DFT-r2SCAN gives SiS2 (silicon(IV) sulfide) (Fd-3m) an enthalpy of formation of -0.59 eV/atom. As measured, SiS2 (Ibam) has a formation enthalpy of -250.6 kJ/mol (298 K).
Boltzmann equation in PBEsol gives Ag2AlBSe4 (I-4) (temperature: 300) an average lattice thermal conductivity at room temperature from the Boltzmann transport equation (PBEsol) of 0.75 W/m·K, a lattice thermal conductivity along the least conductive direction at room temperature (BTE, PBEsol) of 0.59 W/m·K, a ratio of κph in the most conductive direction to that in the least conductive (300 K, Boltzmann equation, PBEsol) of 1.40, a PBEsol-BTE average phonon linewidth normalized by frequency at room temperature of 4.30 % and a coherence fraction κC/κL at room temperature (PBEsol, BTE) of 20.00 %.
derived from AMSET without the carriers' screening of phonons (r2SCAN's bands fitted to HSE06's, with spin-orbit coupling), and from the phonons' Boltzmann equation (r2SCAN+rVV10) predicts that Cs4P2Se9 (C2/c) has a peak p-type ZT at 600 K with the lattice thermal conductivity scaled from 300 K of 0.060.
r2SCAN with independent particles and HSE06's gap, at long wavelengths predicts that La2PtO4 (Cmce) (gap: HSE06, wavelength: 193, thickness: 500) has a static refractive index in the independent-particle approximation of 2.40 and an IPA birefringence Δn(0) in the static limit of 0.373.
AMSET (on HSE06's bands) gives ScSbSe3 (R3m) an electron mobility in the photodiode of 31.7 cm² V⁻¹ s⁻¹ and a μp in the photodiode of 38.2 cm² V⁻¹ s⁻¹.
DFT-r2SCAN gives LuPtSn (P-62m) a net magnetization of 0.00 μ_B/atom.
DFT-HSE06 gives Ho3CoO6 (R-3) (remark: 4f levels left out) a computed direct gap Eg^dir of 4.48 eV.
AMSET without the carriers' screening of phonons (r2SCAN's bands fitted to HSE06's, with spin-orbit coupling) gives Cd4ZnSe5 (R3m) a polar optical phonon (POP) fraction of intrinsic hole scattering at 600 K of 94 %, an AMSET p-type PF_best/PF_worst at 600 K and the optimal doping for the best axis of 1.9, a peak thermoelectric power factor (PF) for holes along the most favorable axis calculated with AMSET at 600 K of 8.0 μW/(cm K²), an AMSET electrical conductivity at 600 K for a hole concentration of 10¹⁹ cm⁻³ of 14 S/cm and a hole mobility at p = 10¹⁹ cm⁻³ and 600 K (AMSET) of 9 cm² V⁻¹ s⁻¹.
HSE06, on the structure from r2SCAN+U+rVV10 gives Gd2W4O15 (P21/c) an ion-clamped dielectric constant of 3.23.
r2SCAN, at 300 K with vibrations gives cubic perovskite strontium chromite (Pm-3m) a r2SCAN volume at room temperature including vibrational effects of 11.24 Å^3/atom.
r2SCAN+U predicts that KGdW2O8 (potassium gadolinium double tungstate) (C2/c) (remark: the magnetic order is undecided) has a largest atomic magnetic moment of 6.87 μ_B, a μ_0M_s of 0.00 T and a ferromagnetic stabilization energy relative to the lowest competing magnetic order of 0.0 meV per magnetic atom.
optB86b-vdW predicts that Pb3S2Br2 (C2/m) has an average volume per atom of 31.6 Å^3/atom.
strained cells' levels (r2SCAN, without spin-orbit coupling) predicts that chalcopyrite BeSnAs2 (temperature: 900, bands: hse06, carriers: holes, doping: 19) has a hole deformation potential Ξh of 2.2 eV.
HSE06+D3 predicts that stannite-type CuZn2InS4 has a computed electronic band gap of 2.20 eV.
DFT-r2SCAN gives Zr5CSb3 (P63/mcm) a net magnetization of 0.00 μ_B/atom.
an index that was given by hand predicts that YCrO3 (yttrium orthochromite) (Pnma) (gap: HSE06, wavelength: 193, period: 100, width: 30, height: 150) (remark: with an index that was given by hand) has a wire grid polarizer contrast ratio at 193 nm of 19.2 dB, a transmittance of the wire-grid polariser at a wavelength of 193 nm of 26 %, a real part of the film's complex refractive index at 193 nm of 2.69 and a film extinction coefficient at 193 nm of 0.56.
DFT-r2SCAN predicts that Zr3N4 (Pnma) has a theoretical density of 6.30 g/cc, an energy above the lowest-energy combination of other phases of -28 meV per atom and a cohesive energy Ec of 6.98 eV/atom. As measured, Zr3N4 (phase not stated) has a density of 5.9 g/cm³.
r2SCAN, with independent particles predicts that CaPd2O4 (I41/a) has a film extinction coefficient at 248 nm of 1.26 and a real part of the film's complex refractive index at 248 nm of 1.51.
DFT-r2SCAN gives BaRu2Ge2 (Fddd) a shear modulus of 39 GPa and a Young's modulus (Y) of 104 GPa.
r2SCAN+rVV10 gives PrGaTe2 (131) (Cmcm) a surface energy of 0.66 J m-2.
Meep, on r2SCAN predicts that Mg3Pd4Au (Cmmm) has a dense-line contrast of the mask of 96.0 % and a best focus (BF) difference between two pitches on the photomask of 10.7 nm.
DFT-r2SCAN predicts that TiGeO4 (Cmmm) has a frequency shift per unit pressure of the highest Gamma-point phonon of 5.25 cm⁻¹ per GPa, a mode Grüneisen parameter γi for the highest zone-centre optical mode of 1.50, a dω/dP of the highest Raman-active mode of 5.25 cm⁻¹ per GPa, a lowest mode Grüneisen parameter among Γ-point phonons above 50 cm⁻¹ of -4.02, a bulk modulus K under hydrostatic loading of 236 GPa and a highest Γ-point phonon frequency without LO–TO splitting of 826 cm⁻¹.
DFT-r2SCAN gives monoclinic AlNbO4 (C2/m) a r²SCAN fraction of the positive part of CTE(300 K) compensated by modes with γi < 0 of 13 %, an αV/3 at room temperature (r2SCAN, full QHA) of 3.5 10⁻⁶/K and a thermal pressure slope ΔPth/ΔT from 300 to 1000 K (r2SCAN) of 2.76 MPa/K.
DFT-r2SCAN predicts that Fe6Co (10-10) (R-3m) has a surface energy of 2.70 J m-2.
DFT-PBEsol predicts that hexagonal Laves phase MgIr2 has a shear modulus of 67 GPa and a Young's modulus (Y) of 182 GPa.
DFT-HSE06 gives Li3FeAl2O6 (C2/m) a computed electronic band gap of 3.84 eV.
DFT-HSE06 predicts that Ga2SiSe (I-42d) has a computed direct gap Eg^dir of 1.84 eV and a computed energy gap including spin-orbit interaction of 1.67 eV.
DFT-HSE06 gives LiAlTe2 (I-42d) an enthalpy of formation of -0.86 eV/atom.
Boltzmann equation in r2SCAN gives SbO(PO4) (P212121) an off-diagonal share of the lattice thermal conductivity at room temperature from r2SCAN Boltzmann transport of 3.83 %, a highest-to-lowest directional ratio of lattice thermal conductivity κl at room temperature obtained by solving the BTE with r2SCAN force constants of 2.32, a lowest directional κL at room temperature (r2SCAN, phonon BTE) of 4.30 W/m·K, a mean fractional phonon linewidth at room temperature from r²SCAN Boltzmann transport calculations of 1.12 % and a r2SCAN direction-averaged lattice thermal conductivity κL at room temperature of 6.73 W/m·K.
r2SCAN+rVV10 predicts that Li2Sn2Se3 (R-3m) has a computed electronic band gap of 0.55 eV.
DFT-r2SCAN gives Zr4Ru (I4/m) a bulk modulus K of 113 GPa.
DFT-HSE06 predicts that sulvanite-type copper tantalum telluride has a maximum directional lattice thermal conductivity κ_lat at room temperature (BTE with HSE06 force constants) of 4.01 W/m·K.